hybrid DFT (HSE06) gives La4PdO7 (No. 12) a shortest bond length from Pd to its first coordination sphere of 2.021 Å and a maximum first-shell bond length around palladium of 2.023 Å.
DFT (r2SCAN) predicts that Pd2CoSn4 (C2/m) has a shortest bond length from Pd to its first coordination sphere of 2.695 Å and a maximum first-shell bond length around palladium of 3.371 Å.
DFT (r2SCAN) predicts that Pd3Si4 (No. 12) has a shortest bond length from Pd to its first coordination sphere of 2.456 Å and a maximum first-shell bond length around palladium of 2.739 Å.
DFT (r2SCAN) gives MnCoPd2Ni8 (No. 2) (+2.4% biaxial strain parallel to (001), zero out-of-plane strain) (remark: doubtful: the cells may be in different spin or electronic states, so their differences needn't come from the stated change) a shortest bond length from Pd to its first coordination sphere of 2.528 Å.